Simulation summary

1. MFM capacitor of tetragonal (P4mm) PbTiO3 (001) with its Ru-terminated RuAl(001) top and bottom electrodes shorted, 16 cation planes thick, ending in TiO2 below and PbO above, CsCl-type RuAl strained to fit the film, abrupt single-domain model, polarized away from the top interface, planes counted from the interface that the polarization points away from: r2SCAN+rVV10 (remark: not checked against measurements; the electrode is strained by up to 8.0%) layer-resolved out-of-plane cation–anion polar shift (cation layer 13) 0.39 Å, layer-resolved out-of-plane cation–anion polar shift (cation layer 14) 0.29 Å, layer-resolved out-of-plane cation–anion polar shift (cation layer 15) 0.34 Å, layer-resolved out-of-plane cation–anion polar shift (cation layer 16) 0.27 Å
2. shorted PbZr0.5Ti0.5O3-based FeCAP (P4mm phase, (001) orientation) with Ir(001) electrodes, 17 cation planes thick, ending in PbO, ordered alloy, fcc Ir strained to fit the film, abrupt single-domain model, planes counted from the interface that the polarization points away from: r2SCAN+rVV10 (remark: not checked against measurements) layer-resolved out-of-plane cation–anion polar shift (cation layer 13) 0.49 Å, layer-resolved out-of-plane cation–anion polar shift (cation layer 14) 0.37 Å, layer-resolved out-of-plane cation–anion polar shift (cation layer 15) 0.48 Å, layer-resolved out-of-plane cation–anion polar shift (cation layer 16) 0.38 Å, layer-resolved out-of-plane cation–anion polar shift (cation layer 17) 0.40 Å